Crystal; Space group; System; Functional; Remark; Result; measured
MgCd₂HgO₄; Cmmm, #65; -; PBEsol; -; maximum zone-centre vibrational frequency of the computational cell 458.9 1/cm; -
IrAsSe; P2₁3, #198; -; r2SCAN; -; maximum zone-centre vibrational frequency of the computational cell 279.2 1/cm; -
FeRu₃Si₄; Im3̄m, #229; -; LDA; -; "maximum zone-centre vibrational frequency of the computational cell 365.9 1/cm; E_mix (ref. FeSi and RuSi, both Pm3̄m) 50.73 meV/atom"; -
Pb₃Sn₃SeS₅; Cm, #8; -; rVV10; -; "maximum zone-centre vibrational frequency of the computational cell 222.5 1/cm; E_mix (ref. PbSnSe₂ and PbSnS₂, both R3m) 0.913 meV/atom"; -
Zr₃Ru₃Ir₃Al₂In; Imm2, #44; -; r2SCAN; -; "maximum zone-centre vibrational frequency of the computational cell 312.5 1/cm; E_mix (ref. ZrRuIrAl and ZrRuIrIn, both F4̄3m) 4.705 meV/atom"; -
GdAlTe2; P1; -; MACE-MPA-0 (machine-learned potential); -; maximum zone-centre vibrational frequency of the computational cell 241.0 1/cm; -
L12 PtCu₃; -; -; EAM (force field); -; maximum zone-centre vibrational frequency of the computational cell 280.2 1/cm; -
AgTlInAlF6; F-43m; -; r2SCAN; -; maximum zone-centre vibrational frequency of the computational cell 562.5 1/cm; -
Sn₂SiGe; Imm2, #44; -; LDA; -; maximum zone-centre vibrational frequency of the computational cell 367.0 1/cm; -
Co₂RuAl₂; C2/m, #12; -; SevenNet-0 (machine-learned potential); -; maximum zone-centre vibrational frequency of the computational cell 362.4 1/cm; -
K₂InBiI₆; R3, #146; -; HSE06; -; maximum zone-centre vibrational frequency of the computational cell 108.2 1/cm; -
Ba₃RaF₈; Pm3̄m, #221; -; HSE06; -; "maximum zone-centre vibrational frequency of the computational cell 316.6 1/cm; E_mix (ref. RaF₂ and BaF₂, both Fm3̄m) 2.451 meV/atom"; -
manganese(II) oxide; R3m, #160; cell parameters taken from CoO; r2SCAN; -; "maximum zone-centre vibrational frequency of the computational cell 582.0 1/cm; highest spin moment of any atom 3.870 μ_B"; unstrained MnO (Fm-3m): ordered moment 4.58 μB (for Mn)
CrRu₃; Pm3̄m, #221; -; r2SCAN; doubtful: the cells may be in different spin or electronic states, so their differences needn't come from the stated change; maximum zone-centre vibrational frequency of the computational cell 257.0 1/cm; -
BaCo2O6; P-31m; -; HSE06; -; "maximum zone-centre vibrational frequency of the computational cell 703.9 1/cm; highest spin moment of any atom 1.467 μ_B"; -
YMnNiGe₂; F222, #22; -; r2SCAN; doubtful; "maximum zone-centre vibrational frequency of the computational cell 285.2 1/cm; E_mix (ref. YMn₂Ge₂ and YNi₂Ge₂, both I4/mmm) -8.337 meV/atom"; -
Cs₂HfCl₂I₄; C2/m, #12; -; PBEsol; -; maximum zone-centre vibrational frequency of the computational cell 289.5 1/cm; -
Sr₃Zn₃Bi₂AsH₃; R3, #146; -; HSE06; -; "maximum zone-centre vibrational frequency of the computational cell 1246 1/cm; E_mix (ref. SrZnBiH and SrZnAsH, both P3m1) 6.067 meV/atom"; -
CuAlSO; P2/m, #10; -; PBEsol; -; maximum zone-centre vibrational frequency of the computational cell 676.0 1/cm; -
Ba₂Ga₂AlSi; P4̄m2, #115; -; MACE-MPA-0 (machine-learned potential); -; "maximum zone-centre vibrational frequency of the computational cell 227.2 1/cm; E_mix (ref. BaGaAl and BaGaSi, both P4/nmm) 13.87 meV/atom"; -
NaIrSe₂; R3̄m, #166; -; PBEsol; -; maximum zone-centre vibrational frequency of the computational cell 220.7 1/cm; -
Cu₂InBS₄; I4̄, #82; -; r2SCAN; -; "maximum zone-centre vibrational frequency of the computational cell 584.1 1/cm; E_mix (ref. CuInS₂ and CuBS₂, both I4̄2d) 26.84 meV/atom"; -
CrHfAs₂; P3̄m1, #164; biaxial ε∥ = +2%, (0001) plane; PET-OMat-S (machine-learned potential); -; "maximum zone-centre vibrational frequency of the computational cell 230.0 1/cm; total energy per atom referenced to zero strain 5.679 meV/atom; average in-plane normal stress (+ tensile, − compressive) 2.056 GPa"; -
W₆AlGa₂C₃; Cm, #8; -; r2SCAN; doubtful: the k-mesh, or the interpolation on it, may be too coarse; maximum zone-centre vibrational frequency of the computational cell 708.6 1/cm; -
Fr₂CsI₃Cl₆; C2/m, #12; -; r2SCAN; -; "maximum zone-centre vibrational frequency of the computational cell 261.5 1/cm; E_mix (ref. FrICl₂ and CsICl₂, both R3̄m) 0.217 meV/atom"; -
K₅RbAu₄BrCl; Imm2, #44; -; PBEsol; -; "maximum zone-centre vibrational frequency of the computational cell 149.7 1/cm; E_mix (ref. Rb₆Au₄BrCl and K₆Au₄BrCl, both I4/mmm) 1.106 meV/atom"; -
Ag₂ZnGeTe₄; I4̄2m, #121; -; MACE-MPA-0 (machine-learned potential); -; maximum zone-centre vibrational frequency of the computational cell 187.5 1/cm; -
LiNbOsSn; F4̄3m, #216; -; r2SCAN; -; maximum zone-centre vibrational frequency of the computational cell 411.6 1/cm; -
In2AlGaSbAs3; Cm; -; r2SCAN; -; "maximum zone-centre vibrational frequency of the computational cell 347.8 1/cm; E_mix (ref. In₂Al₂SbAs₃ and In₂Ga₂SbAs₃, both Cm) 10.49 meV/atom"; -
β-brass (ZnCu); -; -; WC; doubtful: the pseudopotential, basis or grid may have caused an error; maximum zone-centre vibrational frequency of the computational cell 280.8 1/cm; -
Ag₂HfBr₅Cl; Cm, #8; -; HSE06+D3; -; "maximum zone-centre vibrational frequency of the computational cell 297.1 1/cm; E_mix (ref. Ag₂HfCl₆ and Ag₂HfBr₆, both P3̄1m) -1.521 meV/atom"; -
Cs2HfCl6; Fm-3m; -; SG4; -; maximum zone-centre vibrational frequency of the computational cell 324.4 1/cm; -